Calculated properties

compound, space group, system, method, calculated widest gap near the Fermi level [eV], calculated gap between filled and empty levels [eV]
Al3PAsSb, Cm, "Ge-for-Sb substitution, 1 out of 6", GGA-PBEsol, 0.488, 0.000